DFT results

According to r2SCAN, Te on P's site at the Ga core of the Lomer edge dislocation in gallium phosphide [F-43m, cubic] (Burgers vector 1/2⟨110⟩, line along ⟨110⟩, glide plane (001), core structure: 5/7 ring, one defect per 15.4 Å of line) (remark: the crystal between the cell's cores is strongly sheared) has a dNN(Te) at the dislocation core, q = +1 of 2.72 angstrom, a Loewdin partial charge of the tellurium atom at the dislocation core, for overall defect charge +1 of 0.18 e, a core-centre distance of the minimum-energy site, charge +1 of 2.3 angstrom and a ΔV/V (Voronoi) of its most favorable site in the clean core (q = +1) of 24.3 %.